* B₂Ru in R-3m, No. 166: vdW-DF3-opt2 D_calc 7.63 g cm⁻³, E_compound − E_competing phases 77 meV per atom, N(EF) 0.53 per eV per atom; vs experiment: B2Ru (Pmmn): density = 7.567 g/cm³ (X-ray)
* Na6LiSc14As7S14 in R-3: r2SCAN D_calc 3.38 g cm⁻³, E_compound − E_competing phases 42 meV per atom, E_coh 4.83 eV atom⁻¹
* Cu₃O₄Ti in P2/m, No. 10: r²SCAN+U computed VBM–CBM gap 1.41 eV; vs experiment: Cu3O4Ti (phase not stated): optical gap = 2.15 eV ((Ahν)^1/2 plot, UV-Vis DRS Tauc plot)
* Al₂GeSe in Pmc2₁, No. 26: HSE06 computed VBM–CBM gap 1.39 eV